Formula  Symmetry  Case  Functional  Remark  Result
hydroxylated monoclinic HfO2(-111), with 2.3 terminal OH and 2.3 bridging OH per nm²  -  C atom (bonded to 3 H and Si; C-Si 1.85 Å) of intact adsorbed SiMe2Cl2, coverage 0.76 per nm²  PBEsol ΔSCF on r2SCAN+rVV10 geometries  its lab check passed, but had no case like this; partly dissociated, with a bond stretched by over 18%; at best metastable, as a reacted form is lower  C 1s core-level binding energy (CLBE, from the surface's pre-adsorption vacuum level, aligned to one measured peak) 289.32 eV
hydroxylated hexagonal La2O3(0001), with 10.0 OH per nm²  -  F atom (bonded to C; one of 6 alike) of intact adsorbed hexafluoroacetylacetone (enol), coverage 0.83 per nm²  r2SCAN on r2SCAN+rVV10 geometries  one of several forms of this termination; the surface is metastable, as it has a lower form; a bond of the surface opens; a little less sure, as it converged slowly  Bader charge of F with the core hole (hole charge included) 0.07 e; increase in the adsorbate's Bader electron population with the core hole (an overestimate of the charge transfer) 0.11
Si  -  Sb on a lattice site neighboring Au on a lattice site (Sb(Si)–Au(Si)), charge -1, spin 1/2, about Cs symmetry, nucleus: Sb with 3 Si at 2.53 Å and 1 Au at 2.64 Å, part of the defect, 2.64 Å from the atom with the most spin  PBEsol on HSE06 geometries  -  ¹²¹Sb quadrupolar coupling constant CQ 234 MHz; Voronoi spin population of the atom 0.009 electrons
beta-Ga2O3  C2/m  interstitial H atom neighboring C substituting for O (H(i)–C(O)), 3-coordinate O site, mean O–Ga bond length 1.91 Å, spin-only moments 1 μB (charge 0) and 0 μB (charge -1)  DD-r2SCAN  one charge is never the lowest (negative U); the host also self-traps holes; such values missed their lab check  vertical photoluminescence energy for hole capture at charge -1 2.08 eV; vertical photoionisation energy for hole release from charge state 0 4.50 eV
amorphous Ga-Zn oxide (Ga:Zn = 5:1)  -  O atom (bonded to 2 Ga and 2 Zn; 3.89 Å from the defect) at an O vacancy (charge 0; the missing O was bonded to 3 Ga; nearest metals Ga at 1.5 Å, Ga at 1.6 Å, Ga at 2.3 Å, Ga at 3.4 Å and Ga at 3.4 Å)  HSE06 on r2SCAN geometries  such values missed their lab check; a learned potential made the glass  oxygen-17 quadrupolar coupling C_Q 3.11 MHz
O vacancy decorated with a single H in a-In-Ga-Sn-Zn-O (In:Ga:Sn:Zn = 2:1:1:2)  -  EF = E_CBM, μ referenced to ½O2 and ½H2  DFT-r2SCAN  a learned potential made the glass; not checked against measurements; some of its traps are shallow in r2SCAN, and may ionise in a larger cell; at some sites another trap is over 1 eV lower  standard deviation of the site-dependent formation energy for the charge state q = -1 0.50 eV
extra Ir atom in low-density amorphous SiO2  -  charge: 0, configurational average over supercells  DFT-r2SCAN  the glass is a bond-switching model  Bader atomic charge of Ir at the migration starting point -0.15 e; net spin moment at the start of migration 1 μB; NN distance of Ir (initial state, IS, of the migration path) 1.89 Å; host strain energy at the start of the migration path 5.14 eV
α-cristobalite SiO2(101) with a single-silanol density of 4.9 nm⁻²  -  reaction Ta-O-H* + InMe3 → Ta-O-InMe2* + CH4 (next cycle's ligand exchange; following O-H* + TaCl5 → O-TaCl4* + HCl and then O-TaCl4* + H2O → O-TaCl3(OH)* + HCl and then O-TaCl3(OH)* + H2O → O-TaCl2(OH)2* + HCl and then O-TaCl2(OH)2* + H2O → O-TaCl(OH)3* + HCl and then O-TaCl(OH)3* + H2O → O-Ta(OH)4* + HCl; the grafted Ta is bonded to one O and one OH of the surface), in-plane supercell area of 1.63 nm²  transition-state theory on RPBE//r2SCAN+rVV10  r2SCAN+rVV10 missed its lab check on barriers  decadic logarithm of the rate of passage over the barrier (s⁻¹ per empty site) starting from gas at 1 Torr and 400 °C -4.9
gaseous LaEt3  -  name: triethyllanthanum  binary-encounter-Bethe (BEB) theory on Hartree-Fock orbitals with an ωB97M-V threshold  not checked against measurements  total electron-impact ionization cross section at 8 eV 0.280 Å²; total electron-impact ionization cross section at 10 eV 1.77 Å²; total electron-impact ionization cross section at 12 eV 3.19 Å²; total electron-impact ionization cross section at 15 eV 5.63 Å²; total electron-impact ionization cross section at 20 eV 10.7 Å²; total electron-impact ionization cross section at 30 eV 17.6 Å²
m-phase Hf0.5Zr0.5O2 (P21/c) containing scandium at 6.25% and phosphorus at 6.25% of all cations  -  zero external stress, random alloy modelled by one Hf14Zr14Sc2P2O64 SQS  DFT-HSE06  not checked against measurements  calculated band gap (counting any defect levels) 5.46 eV
amorphous Si3N4 with 4.3 NH2/nm² and 4.3 NH/nm²  -  band of the antisymmetric N-H stretch of hydrogen-bonded NH2 bonded to Si (one mode per cell) at the reacting site before the step N-H* + Hf(NMe2)4 → N-Hf(NMe2)3* + HNMe2, in-plane cell area of 1.2 nm²  r2SCAN+rVV10  such values missed their lab check in r2SCAN+rVV10; one small patch, and a learned potential made the glass; rough for a hydrogen-bonded group  anharmonic frequency (Morse estimate) 3483 cm^-1
isolated Pd adatom on Ni(100)  -  -  RPBE  the same calculation in r2SCAN+rVV10 missed its lab check on barriers  lowest-barrier direction's hop activation energy 0.635 eV